Computed values

non-crystalline SiO₂ with 4.1 surface OH groups per square nanometer, reaction O-H* + HfI4 → O-HfI3* + HI at a full inhibitor layer of bis(dimethylamino)dimethylsilane (bound by SiMe2(NMe2)2 + H* → SiC4H12N* + C2H7N; 2.1 per nm²), surface cell area 1.45 nm², p = 10 Pa; transition-state theory on ωB97M-V//r2SCAN+rVV10 (remark: not checked against measurements; one patch of a glass that a learned potential made; the slab has a lower form; with estimated vibrations); log₁₀ of the net reaction rate per surface site (s⁻¹) at 150 °C, side reactions ignored 3.1; log₁₀ of the net reaction rate per surface site (s⁻¹) at 250 °C, side reactions ignored 2.3; log₁₀ of the net reaction rate per surface site (s⁻¹) at 350 °C, side reactions ignored 1.7